{"formula": "KSbTeSe", "sg": "Pbcm", "xc": "vdW-DF-cx", "net magnetic moment [μB per atom]": 0.0}
{"formula": "ScZn₂Ga intermetallic", "sg": "Cmcm", "xc": "r²SCAN", "density [g/cm³]": 6.19, "energy above competing phases [meV/atom]": 36, "cohesive energy [eV/atom]": 2.89, "states at Fermi level [per eV per atom]": 0.31}
{"formula": "strontium gold sulfide (SrAu₄S₃)", "sg": "C2/m", "xc": "r²SCAN", "net magnetic moment [μB per atom]": 0.0}
{"formula": "TcOsSrNaO₆", "sg": "R3", "xc": "r²SCAN", "density [g/cm³]": 7.00, "energy above competing phases [meV/atom]": 8, "cohesive energy [eV/atom]": 5.36}
{"formula": "Au₃CuAg₁₂Te₆S₂", "sg": "R32", "xc": "r2SCAN+rVV10", "bulk modulus [GPa]": 56}
{"formula": "cubic Laves phase Cu₂Mg", "xc": "r²SCAN", "density [g/cm³]": 5.97, "cohesive energy [eV/atom]": 3.29, "states at Fermi level [per eV per atom]": 0.394, "measured": "density 5.7924 g/cm³ (single crystal, 200 K)"}
{"formula": "manganese aluminum carbide (Mn₂AlC)", "sg": "P6₃/mmc", "case": "(101̄1) facet", "xc": "PBEsol", "surface energy [J/m²]": 2.1}
{"formula": "Zn₂SeS", "sg": "Pca2₁", "xc": "HSE06", "calculated least direct gap [eV]": 2.94}